Simulation summary

Formula & System & Method & Remark & Result \\
\hline
gas-phase reaction GeH3(tBu) → GeH2 + isobutane & - & PBE0-D3(BJ) & the same calculation in ωB97M-V missed its lab check & activation enthalpy at 298 K (one step) 233.2 kJ/mol; activation entropy at 298 K and 1 bar (one step) 14 J/(mol K) \\
electron-induced breakup of a free Hf(NH$_{2}$) molecule into atomic hafnium, the NH$_{2}$⁺ cation and 2 outgoing electrons & - & CCSD(T)//ωB97X-D3(BJ) & not checked against measurements; an atom's spin-orbit lowering may be too small & thermochemical threshold energy at 0 K 15.58 eV \\
low-density amorphous InGaZnO$_{4}$ (5.53 g/cm³) & Ga atom (bonded to 4 O at 1.82 to 1.88 Å) (the lower in coupling of 2 such), undefected host, quenched structure no. 1 & r2SCAN with semicore states & such values missed their lab check; a learned potential made the glass; the sign means little, as η is near 1 & quadrupole coupling C_Q of ⁷¹Ga 13.5 MHz \\
SiOCH, modeled as methylated amorphous SiO$_{2}$ with 2.8 Si-CH$_{3}$ and 1.4 OH per nm² & reaction [C3H8Si]H* + RuO4 → [C3H8Si]ORuO2(OH)* at a full inhibitor layer of (dimethylamino)trimethylsilane (bound by SiMe3(NMe2) + H* → SiC3H9* + C2H7N; 0.7 per nm²), surface cell area 1.45 nm², p = 10 Pa & transition-state theory on ωB97M-V//r2SCAN+rVV10 & not checked against measurements; an unconfirmed saddle; its electronic state is in doubt; one patch of a glass that a learned potential made; the product can fall back, so it assumes a further step that takes 1 s; the slab may have a lower form; with estimated vibrations & log10 of the net rate per site in s⁻¹, ignoring competing reactions (150 °C) -8.4; log10 of the net rate per site in s⁻¹, ignoring competing reactions (250 °C) -6.8; log10 of the net rate per site in s⁻¹, ignoring competing reactions (350 °C) -5.6 \\